DFT results

| Crystal | Symmetry | System | Functional | Remark | Result |
|---|---|---|---|---|---|
| MoNb3Ti7B12C5 | R3m | hydrogen at an interstitial site | r2SCAN meta-GGA | in a cell of 84 atoms | interstitial hydrogen binding energy -1.45 eV; relaxation volume of one H interstitial 1.8 Å^3 |
| Al5Ti2Ge | P-4m2 | hydrogen at an interstitial site | r2SCAN meta-GGA | - | interstitial hydrogen binding energy -0.51 eV; relaxation volume of one H interstitial 1.5 Å^3; M_tot(host cell + one H atom) − M_tot(host cell) 0.00 Bohr magnetons |
| InIrRuHf | P63mc | hydrogen at an interstitial site | r2SCAN meta-GGA | - | interstitial hydrogen binding energy 0.41 eV; relaxation volume of one H interstitial 1.7 Å^3; M_tot(host cell + one H atom) − M_tot(host cell) -2.95 Bohr magnetons |
| Cu22MgCa6 | I4mm | hydrogen at an interstitial site | r2SCAN meta-GGA | in a cell of 29 atoms | interstitial hydrogen binding energy 0.84 eV; relaxation volume of one H interstitial -3.0 Å^3 |
| Al3Cu2Ni | R3m | hydrogen at an interstitial site | r2SCAN meta-GGA | - | interstitial hydrogen binding energy -0.34 eV; relaxation volume of one H interstitial 2.3 Å^3; M_tot(host cell + one H atom) − M_tot(host cell) 0.00 Bohr magnetons |
| chalcopyrite magnesium silicon phosphide | - | hydrogen at an interstitial site | r2SCAN meta-GGA | may include the filling of a band | interstitial hydrogen binding energy -1.75 eV |
| ScZr2V3N3 | P4/mmm | interstitial H | r2SCAN meta-GGA | - | interstitial hydrogen binding energy 0.34 eV; relaxation volume of one H interstitial 0.4 Å^3; M_tot(host cell + one H atom) − M_tot(host cell) -1.34 Bohr magnetons |
| Pt3Ti2Lu3 | P63/mcm | hydrogen at an interstitial site | r2SCAN meta-GGA | - | interstitial hydrogen binding energy 1.10 eV; relaxation volume of one H interstitial -3.1 Å^3; M_tot(host cell + one H atom) − M_tot(host cell) -1.39 Bohr magnetons |
| B2AsP | P-4m2 | hydrogen at an interstitial site | r2SCAN+rVV10 | - | interstitial hydrogen binding energy -2.20 eV; relaxation volume of one H interstitial 8.0 Å^3; M_tot(host cell + one H atom) − M_tot(host cell) 1 Bohr magnetons |
| AlInPd2 | P4/mmm | hydrogen at an interstitial site | r2SCAN meta-GGA | - | interstitial hydrogen binding energy -0.91 eV; relaxation volume of one H interstitial 4.7 Å^3 |
| CdPt4Pd6Fe | P4/mmm | hydrogen at an interstitial site | r2SCAN meta-GGA | - | interstitial hydrogen binding energy 0.14 eV; relaxation volume of one H interstitial 3.6 Å^3; M_tot(host cell + one H atom) − M_tot(host cell) -1.03 Bohr magnetons; total moment difference M_tot(host) − M_tot(host + one H atom) 1.03 Bohr magnetons |
| zinc-blende cadmium telluride | F-43m | hydrogen at an interstitial site | r2SCAN meta-GGA | - | interstitial hydrogen binding energy -1.96 eV; relaxation volume of one H interstitial 19.2 Å^3; M_tot(host cell + one H atom) − M_tot(host cell) 0.73 Bohr magnetons |
| Sn5AgPt4 | Cmcm | hydrogen at an interstitial site | r2SCAN meta-GGA | - | interstitial hydrogen binding energy -0.80 eV; relaxation volume of one H interstitial 4.3 Å^3; M_tot(host cell + one H atom) − M_tot(host cell) 0.00 Bohr magnetons |
| ScMg5 | P-3m1 | interstitial H | r2SCAN meta-GGA | in a cell of 12 atoms | interstitial hydrogen binding energy 0.24 eV; relaxation volume of one H interstitial 1.8 Å^3 |
| Cu7Mg6 | R-3m | hydrogen at an interstitial site | r2SCAN meta-GGA | - | interstitial hydrogen binding energy -0.19 eV; relaxation volume of one H interstitial 5.3 Å^3; M_tot(host cell + one H atom) − M_tot(host cell) 0.00 Bohr magnetons |
| Cu5Pt4 | I4/mmm | hydrogen at an interstitial site | r2SCAN meta-GGA | - | interstitial hydrogen binding energy -0.13 eV; relaxation volume of one H interstitial 3.1 Å^3; M_tot(host cell + one H atom) − M_tot(host cell) 0.00 Bohr magnetons |
| Ni4DyAs2 | P42/mnm | hydrogen at an interstitial site | r2SCAN meta-GGA | 4f moments left out | interstitial hydrogen binding energy 0.01 eV; relaxation volume of one H interstitial 3.8 Å^3; M_tot(host cell + one H atom) − M_tot(host cell) 0.00 Bohr magnetons |
| TbThPd | P42/mcm | interstitial H | r2SCAN meta-GGA | 4f moments left out | interstitial hydrogen binding energy 0.90 eV; relaxation volume of one H interstitial 2.3 Å^3; M_tot(host cell + one H atom) − M_tot(host cell) -1.2 Bohr magnetons |
| Ni3CoP8 | R-3 | hydrogen at an interstitial site | r2SCAN meta-GGA | in a cell of 12 atoms | interstitial hydrogen binding energy -0.44 eV; relaxation volume of one H interstitial 2.8 Å^3 |
| Ti3MgN4 | Pm-3m | hydrogen at an interstitial site | r2SCAN meta-GGA | - | interstitial hydrogen binding energy -1.80 eV; relaxation volume of one H interstitial 4.2 Å^3; M_tot(host cell + one H atom) − M_tot(host cell) 0.00 Bohr magnetons |
| Zn6Hf7N14 | P3 | interstitial H | r2SCAN meta-GGA | - | interstitial hydrogen binding energy 2.36 eV; relaxation volume of one H interstitial -0.2 Å^3; M_tot(host cell + one H atom) − M_tot(host cell) 0.00 Bohr magnetons |
| AlGaNi8 | Amm2 | hydrogen at an interstitial site | r2SCAN meta-GGA | - | interstitial hydrogen binding energy 0.23 eV; relaxation volume of one H interstitial 1.9 Å^3; M_tot(host cell + one H atom) − M_tot(host cell) -0.72 Bohr magnetons; total moment difference M_tot(host) − M_tot(host + one H atom) 0.72 Bohr magnetons |
| W2ThSiC | Cmcm | hydrogen at an interstitial site | r2SCAN meta-GGA | - | interstitial hydrogen binding energy -0.25 eV; relaxation volume of one H interstitial 1.5 Å^3; M_tot(host cell + one H atom) − M_tot(host cell) 0.00 Bohr magnetons |
| MgGa2SnN4 | Pc | interstitial H | r2SCAN meta-GGA | - | interstitial hydrogen binding energy -1.73 eV; relaxation volume of one H interstitial 7.6 Å^3; M_tot(host cell + one H atom) − M_tot(host cell) 0.96 Bohr magnetons |